Relaxed structures from a DFT study of interstitial Al at the C core of the 90° Shockley partial in SiC (F-43m)

They can include metastable forms and reference structures, such as a clean host or a free molecule. Learned potentials proposed many of the starting structures, and made any amorphous part.

The defect in the dipole's cell (AlC288Si288, charge +3), relaxed in r2SCAN:
577
Lattice="15.0888 -15.1411 0.0158 16.9147 15.1411 -0.0209 0 0 12.3218" pbc="T T T"
C 8.444 -7.884 0.011
C 19.139 -7.869 0.006
Si 15.607 -7.259 0.007
Si 20.908 -7.254 0.006
C 15.634 -5.37 0.009
C 20.927 -5.379 0.013
Si 22.7 -4.788 0.027
Si 6.602 -4.698 0.008
Si 12.086 -4.72 0.003
Si 17.417 -4.746 0.01
C 17.502 -2.857 0.013
C 22.753 -2.892 0.035
C 27.869 -2.927 0.008
C 6.528 -2.806 0.003
C 12.181 -2.826 0.004
Si 2.884 -2.199 0.005
Si 14.015 -2.204 0.008
Si 19.283 -2.249 0.016
C 19.454 -0.353 0.021
C 2.634 -0.311 0.024
C 14.264 -0.318 0.01
Si 21.231 0.201 0.045
Si 16.056 0.319 0.005
Si 6.049 0.369 0.018
C 27.275 2.148 -0.004
C 16.27 2.206 0.003
C 11.064 2.346 -0.005
Si 18.064 2.842 0.006
Si 12.82 2.901 0.002
C 18.151 4.728 0.001
C 23.546 4.702 0.026
C 12.865 4.764 0.006
Si 25.365 5.341 0.002
Si 14.628 5.377 0.004
Si 19.94 5.358 0.008
C 9.342 7.249 -0.002
C 19.968 7.249 -0.001
C 14.639 7.253 0.004
Si 11.107 7.855 0.017
Si 16.402 7.886 -0.002
Si 21.753 7.892 0.004
C 11.088 9.722 0.042
C 16.37 9.771 -0.009
C 21.733 9.788 -0.008
Si 12.841 10.345 0.004
Si 18.133 10.406 -0.012
Si 14.497 12.898 -0.018
Si 10.913 0.505 0.127
Si 23.568 2.828 0.138
Si 24.528 -2.337 0.159
C 25.078 -0.501 0.588
Si 8.794 0.515 1.18
C 26.613 -0.499 1.308
C 13.064 -12.938 1.539
Si 14.827 -12.293 1.545
C 14.744 -10.407 1.545
C 20.035 -10.366 1.532
Si 11.142 -9.802 1.548
Si 16.511 -9.771 1.546
C 11.131 -7.889 1.544
C 16.492 -7.886 1.546
C 21.779 -7.88 1.542
Si 12.932 -7.256 1.547
Si 18.261 -7.254 1.547
C 12.96 -5.356 1.549
C 18.287 -5.372 1.548
C 7.549 -5.302 1.544
Si 9.366 -4.666 1.509
C 9.403 -2.735 1.454
Si 26.98 -2.339 1.548
Si 11.322 -2.159 1.53
C 22.122 -0.393 1.517
Si 30.212 0.311 1.514
C 3.267 2.229 1.53
C 13.639 2.219 1.545
C 18.95 2.194 1.539
C 8.447 2.322 1.47
Si 26.293 2.733 1.549
Si 4.985 2.909 1.513
Si 15.417 2.851 1.547
Si 10.199 2.953 1.529
C 15.493 4.734 1.544
C 20.847 4.7 1.537
C 26.248 4.665 1.531
C 10.219 4.799 1.54
Si 6.699 5.406 1.511
Si 11.989 5.384 1.545
Si 17.27 5.368 1.543
C 17.292 7.256 1.539
C 22.666 7.254 1.545
Si 13.752 7.87 1.546
Si 19.07 7.89 1.538
C 13.724 9.745 1.546
C 19.046 9.783 1.531
Si 15.473 10.39 1.533
Si 20.823 10.429 1.531
C 15.388 12.275 1.521
Si 17.126 12.925 1.52
C 16.917 14.818 1.516
Si 23.548 -7.292 1.552
Si 7.546 -7.23 1.556
C 23.545 -5.442 1.561
Si 20.06 -4.763 1.553
Si 25.297 -4.841 1.621
Si 14.763 -4.736 1.551
C 20.133 -2.876 1.55
C 3.831 -2.816 1.551
C 14.857 -2.842 1.556
Si 21.907 -2.292 1.569
Si 5.613 -2.152 1.564
Si 16.665 -2.213 1.556
C 5.342 -0.262 1.608
C 11.723 -0.299 1.591
C 16.868 -0.322 1.557
Si 3.483 0.346 1.558
Si 13.477 0.332 1.564
Si 18.658 0.308 1.561
Si 20.781 2.804 1.557
Si 22.647 5.345 1.575
C 11.991 7.246 1.555
C 25.27 -2.992 1.704
C 24.389 2.108 1.655
Si 23.896 0.229 1.842
C 9.077 -0.277 2.912
Si 8.591 -2.114 3.027
C 29.301 -0.338 3.001
Si 27.432 0.263 2.95
Si 7.581 2.956 3.019
C 7.582 4.805 3.047
Si 14.481 12.912 3.049
C 15.725 -12.927 3.084
Si 17.471 -12.283 3.089
C 12.057 -10.423 3.083
C 17.4 -10.402 3.086
Si 13.843 -9.781 3.084
Si 19.153 -9.759 3.082
C 8.443 -7.886 3.091
C 13.825 -7.888 3.085
C 19.134 -7.888 3.085
Si 15.609 -7.258 3.086
Si 20.896 -7.275 3.084
Si 10.239 -7.232 3.082
C 15.641 -5.368 3.087
C 20.903 -5.417 3.09
C 10.254 -5.305 3.071
Si 22.67 -4.852 3.096
Si 12.077 -4.708 3.088
Si 17.426 -4.74 3.089
Si 6.653 -4.643 3.09
C 22.675 -3.023 3.095
C 17.522 -2.851 3.089
C 27.861 -2.906 3.092
C 12.151 -2.807 3.099
C 6.648 -2.675 3.089
Si 2.877 -2.201 3.085
Si 14.005 -2.196 3.098
Si 19.309 -2.232 3.091
C 2.642 -0.309 3.085
C 14.259 -0.31 3.122
C 19.518 -0.339 3.078
Si 0.841 0.324 3.069
Si 16.06 0.324 3.107
Si 21.315 0.259 3.053
Si 10.854 0.356 3.099
C 21.657 2.149 3.099
C 11.011 2.241 3.065
C 16.275 2.21 3.086
C 27.258 2.162 3.052
C 5.828 2.348 3.066
Si 18.074 2.846 3.086
Si 29.05 2.822 3.053
Si 12.786 2.86 3.08
C 12.846 4.737 3.085
C 18.156 4.734 3.081
C 23.546 4.681 3.12
Si 25.357 5.332 3.081
Si 9.344 5.405 3.076
Si 14.617 5.363 3.084
Si 19.949 5.357 3.084
C 14.632 7.242 3.084
C 9.34 7.256 3.084
C 19.979 7.259 3.076
Si 11.111 7.848 3.1
Si 16.398 7.88 3.079
Si 21.769 7.909 3.081
C 11.097 9.701 3.124
C 16.368 9.766 3.073
C 21.764 9.828 3.071
Si 12.836 10.353 3.089
Si 18.131 10.402 3.07
C 18.039 12.292 3.06
Si 6.002 0.506 3.195
Si 23.535 2.761 3.185
Si 24.358 -2.354 3.254
C 23.843 -0.511 3.7
Si 8.12 0.521 4.274
C 22.308 -0.506 4.417
C 26.756 -0.38 4.52
C 13.051 -12.94 4.613
Si 14.821 -12.299 4.622
C 14.741 -10.41 4.625
C 20.034 -10.363 4.631
Si 11.16 -9.778 4.623
Si 16.509 -9.773 4.626
C 11.142 -7.873 4.62
C 16.491 -7.887 4.627
C 21.78 -7.877 4.625
Si 18.26 -7.256 4.625
Si 23.549 -7.282 4.641
Si 7.545 -7.231 4.631
Si 12.939 -7.248 4.624
C 12.969 -5.352 4.623
C 18.286 -5.376 4.628
C 23.548 -5.427 4.647
C 7.549 -5.304 4.629
Si 20.059 -4.771 4.628
Si 9.363 -4.668 4.623
Si 14.772 -4.732 4.627
C 20.133 -2.894 4.629
C 3.817 -2.831 4.619
C 14.874 -2.842 4.629
C 9.397 -2.737 4.622
Si 21.905 -2.337 4.617
Si 26.973 -2.277 4.617
Si 5.585 -2.155 4.625
Si 16.684 -2.209 4.63
C 16.914 -0.32 4.633
Si 3.432 0.343 4.638
Si 18.718 0.311 4.62
Si 30.173 0.308 4.562
C 3.262 2.23 4.618
C 13.629 2.223 4.626
C 18.944 2.202 4.625
C 8.438 2.324 4.557
Si 20.765 2.82 4.622
Si 26.355 2.812 4.62
Si 4.983 2.914 4.622
Si 10.194 2.912 4.601
Si 15.416 2.851 4.625
C 15.491 4.735 4.625
C 20.84 4.716 4.626
C 26.286 4.712 4.612
C 10.215 4.773 4.613
Si 6.701 5.405 4.598
Si 11.984 5.374 4.627
Si 17.27 5.366 4.622
Si 22.644 5.351 4.636
C 11.99 7.237 4.636
C 17.292 7.253 4.619
C 22.664 7.261 4.622
Si 13.751 7.865 4.625
Si 19.07 7.882 4.618
C 13.724 9.739 4.622
C 19.044 9.775 4.61
Si 15.471 10.393 4.61
Si 20.819 10.421 4.609
C 15.383 12.283 4.594
Si 17.123 12.928 4.596
C 16.906 14.822 4.577
Si 25.307 -4.829 4.677
C 25.285 -2.973 4.722
Si 11.284 -2.159 4.654
C 5.193 -0.286 4.676
C 11.555 -0.271 4.697
Si 13.415 0.343 4.654
C 24.568 2.143 4.714
Si 25.012 0.256 4.902
C 7.826 -0.287 5.983
Si 8.321 -2.147 6.1
C 19.622 -0.341 6.116
C 29.378 -0.341 6.114
Si 21.506 0.251 6.055
Si 27.588 0.261 6.058
C 21.699 2.151 6.137
C 27.284 2.159 6.145
C 5.876 2.258 6.146
Si 29.063 2.832 6.141
Si 7.586 2.944 6.108
C 7.58 4.795 6.133
Si 18.134 10.406 6.149
C 18.042 12.296 6.139
Si 14.486 12.904 6.132
C 15.718 -12.928 6.164
Si 17.465 -12.281 6.169
C 12.063 -10.414 6.164
C 17.4 -10.397 6.167
Si 13.846 -9.776 6.166
Si 19.151 -9.74 6.164
C 8.446 -7.88 6.171
C 13.827 -7.883 6.166
C 19.14 -7.868 6.166
Si 15.611 -7.255 6.167
Si 20.908 -7.253 6.165
Si 10.246 -7.239 6.16
C 15.643 -5.364 6.169
C 20.929 -5.379 6.172
C 10.27 -5.329 6.15
Si 22.702 -4.789 6.186
Si 6.602 -4.698 6.168
Si 12.088 -4.717 6.163
Si 17.43 -4.738 6.169
C 22.759 -2.9 6.187
C 27.859 -2.92 6.152
C 6.528 -2.806 6.165
C 12.183 -2.824 6.164
C 17.532 -2.846 6.169
Si 2.885 -2.199 6.167
Si 14.019 -2.201 6.167
Si 19.33 -2.229 6.161
C 2.636 -0.31 6.184
C 14.267 -0.315 6.168
Si 0.826 0.323 6.155
Si 16.063 0.323 6.156
Si 6.05 0.37 6.184
C 16.274 2.21 6.166
C 11.062 2.347 6.157
Si 18.074 2.844 6.16
Si 23.551 2.778 6.176
Si 12.82 2.903 6.164
C 18.153 4.73 6.166
C 23.552 4.693 6.171
C 12.864 4.766 6.168
Si 25.362 5.341 6.151
Si 9.344 5.395 6.153
Si 14.627 5.379 6.165
Si 19.946 5.35 6.163
C 9.341 7.25 6.163
C 19.97 7.245 6.163
C 14.639 7.254 6.165
Si 11.108 7.851 6.178
Si 16.402 7.887 6.159
Si 21.754 7.894 6.157
C 11.089 9.713 6.199
C 16.37 9.772 6.152
C 21.733 9.79 6.152
Si 12.837 10.35 6.158
Si 24.533 -2.33 6.307
Si 10.912 0.507 6.288
C 25.077 -0.5 6.689
Si 8.793 0.515 7.348
C 26.609 -0.497 7.447
C 9.405 -2.734 7.614
Si 18.707 0.302 7.647
C 8.446 2.323 7.633
C 13.062 -12.937 7.697
Si 14.826 -12.294 7.705
C 14.744 -10.406 7.706
C 20.035 -10.363 7.693
Si 11.148 -9.797 7.703
Si 16.512 -9.769 7.707
C 11.135 -7.885 7.704
C 16.494 -7.884 7.707
C 21.779 -7.874 7.704
Si 12.935 -7.253 7.706
Si 18.265 -7.251 7.707
Si 23.547 -7.283 7.718
Si 7.549 -7.225 7.711
C 12.964 -5.353 7.709
C 18.293 -5.368 7.71
C 23.544 -5.428 7.729
C 7.551 -5.299 7.705
Si 20.068 -4.756 7.711
Si 9.367 -4.664 7.669
Si 14.768 -4.733 7.709
C 20.151 -2.868 7.711
C 3.831 -2.816 7.712
C 14.866 -2.839 7.712
Si 21.932 -2.28 7.717
Si 26.983 -2.336 7.694
Si 5.613 -2.15 7.726
Si 11.324 -2.158 7.689
Si 16.677 -2.212 7.703
C 22.181 -0.38 7.674
C 16.899 -0.321 7.687
Si 3.484 0.347 7.72
Si 13.479 0.334 7.72
Si 30.199 0.31 7.656
C 3.266 2.23 7.692
C 13.64 2.221 7.705
C 18.967 2.189 7.701
Si 26.308 2.744 7.679
Si 20.798 2.791 7.677
Si 4.985 2.911 7.676
Si 15.418 2.852 7.705
Si 10.199 2.954 7.692
C 15.494 4.736 7.705
C 20.856 4.691 7.711
C 26.256 4.674 7.687
C 10.219 4.799 7.703
Si 6.699 5.41 7.673
Si 11.989 5.385 7.708
Si 17.27 5.369 7.702
Si 22.648 5.359 7.694
C 11.991 7.246 7.717
C 17.293 7.256 7.7
C 22.667 7.261 7.7
Si 13.751 7.871 7.705
Si 19.07 7.89 7.697
C 13.722 9.747 7.702
C 19.046 9.783 7.692
Si 15.471 10.392 7.691
Si 20.823 10.429 7.691
C 15.384 12.278 7.674
Si 17.123 12.927 7.676
C 16.909 14.819 7.669
Si 25.302 -4.844 7.774
C 25.282 -3.004 7.844
C 5.342 -0.261 7.772
C 11.724 -0.298 7.75
C 24.411 2.14 7.754
Si 23.985 0.262 7.931
C 9.084 -0.278 9.073
Si 21.209 0.167 9.145
Si 27.447 0.251 9.093
C 15.723 -12.927 9.244
Si 17.471 -12.282 9.25
C 12.055 -10.427 9.243
C 17.401 -10.4 9.247
Si 13.843 -9.783 9.245
Si 19.154 -9.754 9.243
C 13.824 -7.89 9.246
C 19.138 -7.881 9.247
Si 15.609 -7.26 9.247
Si 20.902 -7.263 9.246
Si 10.245 -7.226 9.24
C 15.639 -5.37 9.248
C 10.256 -5.303 9.231
Si 12.079 -4.706 9.247
Si 17.422 -4.746 9.249
C 17.512 -2.858 9.247
C 27.866 -2.908 9.246
Si 19.294 -2.256 9.246
Si 2.875 -2.201 9.245
Si 8.593 -2.112 9.188
C 19.452 -0.36 9.21
C 2.637 -0.309 9.244
C 29.31 -0.339 9.154
Si 0.836 0.323 9.224
Si 16.071 0.321 9.246
C 11.011 2.24 9.225
C 16.278 2.208 9.242
C 27.247 2.152 9.208
C 5.827 2.351 9.228
Si 18.073 2.84 9.235
Si 29.052 2.817 9.212
Si 12.786 2.86 9.241
Si 23.598 2.907 9.199
Si 7.579 2.958 9.181
C 12.846 4.737 9.246
C 18.158 4.73 9.24
C 7.582 4.808 9.208
Si 9.344 5.408 9.238
Si 14.617 5.364 9.244
Si 19.948 5.36 9.238
Si 25.383 5.356 9.231
C 14.632 7.243 9.244
C 9.341 7.261 9.246
C 19.979 7.259 9.237
Si 16.397 7.881 9.239
Si 21.769 7.909 9.239
C 16.366 9.768 9.233
C 21.765 9.827 9.232
Si 12.838 10.351 9.246
Si 18.129 10.404 9.229
C 18.036 12.293 9.219
Si 14.486 12.911 9.205
C 8.449 -7.876 9.251
C 20.912 -5.396 9.255
Si 22.678 -4.813 9.265
Si 6.653 -4.642 9.251
C 22.696 -2.951 9.277
C 12.153 -2.806 9.258
C 6.648 -2.674 9.25
Si 14.008 -2.197 9.253
C 14.267 -0.311 9.272
Si 10.856 0.355 9.26
C 21.707 2.119 9.3
C 23.556 4.743 9.267
Si 11.111 7.851 9.263
C 11.097 9.705 9.285
Si 24.42 -2.332 9.379
Si 6.006 0.506 9.362
C 24.291 -0.447 9.626
Si 8.115 0.52 10.428
Al 22.918 1.053 10.646
C 26.888 -0.404 10.721
Si 30.178 0.305 10.723
C 8.438 2.324 10.716
C 16.907 14.821 10.738
C 13.046 -12.943 10.776
Si 14.82 -12.301 10.783
C 14.739 -10.412 10.786
C 20.034 -10.36 10.792
Si 11.162 -9.784 10.785
Si 16.509 -9.774 10.787
C 11.138 -7.88 10.781
C 16.488 -7.89 10.788
C 21.782 -7.871 10.786
Si 12.937 -7.253 10.785
Si 18.258 -7.258 10.787
Si 23.55 -7.274 10.8
Si 7.547 -7.229 10.793
C 12.964 -5.356 10.784
C 18.279 -5.38 10.791
C 23.55 -5.413 10.809
C 7.549 -5.304 10.79
Si 20.049 -4.773 10.795
Si 25.309 -4.819 10.839
Si 9.364 -4.667 10.784
Si 14.766 -4.737 10.787
C 20.109 -2.9 10.8
C 3.815 -2.833 10.78
C 14.865 -2.845 10.789
C 9.398 -2.737 10.783
Si 21.877 -2.326 10.812
Si 27.009 -2.303 10.791
Si 5.583 -2.153 10.786
Si 11.286 -2.16 10.814
Si 16.67 -2.217 10.789
C 21.866 -0.487 10.772
C 5.185 -0.286 10.837
C 16.89 -0.326 10.787
Si 3.428 0.341 10.799
Si 13.421 0.341 10.811
Si 18.672 0.301 10.781
C 3.261 2.23 10.779
C 13.63 2.22 10.785
C 18.94 2.192 10.782
Si 15.416 2.847 10.782
Si 20.73 2.842 10.793
Si 26.386 2.8 10.78
Si 4.982 2.915 10.781
Si 10.194 2.911 10.761
C 15.492 4.732 10.784
C 20.839 4.718 10.785
C 26.273 4.695 10.774
C 10.216 4.773 10.772
Si 6.701 5.409 10.758
Si 11.984 5.375 10.788
Si 17.269 5.365 10.781
Si 22.64 5.361 10.807
C 11.99 7.239 10.798
C 17.292 7.252 10.779
C 22.664 7.26 10.786
Si 13.751 7.866 10.786
Si 19.069 7.885 10.777
C 13.724 9.74 10.783
C 19.042 9.776 10.77
Si 15.471 10.392 10.771
Si 20.818 10.42 10.77
C 15.383 12.284 10.756
Si 17.124 12.928 10.756
C 25.297 -2.952 10.885
C 11.561 -0.272 10.856
C 24.529 2.142 10.904
Si 25.199 0.168 11.103
C 7.825 -0.287 12.139
C 15.717 -12.929 12.326
Si 17.465 -12.282 12.33
C 12.058 -10.418 12.327
C 17.399 -10.398 12.328
Si 13.845 -9.779 12.328
Si 19.151 -9.741 12.325
C 13.822 -7.887 12.327
Si 10.245 -7.241 12.323
C 10.268 -5.332 12.312
Si 8.321 -2.146 12.26
C 29.413 -0.345 12.295
Si 0.826 0.322 12.318
Si 27.645 0.256 12.27
C 21.695 2.115 12.272
C 5.876 2.258 12.305
Si 29.065 2.832 12.308
Si 7.586 2.943 12.267
C 7.581 4.795 12.292
Si 9.345 5.394 12.311
C 18.042 12.296 12.301
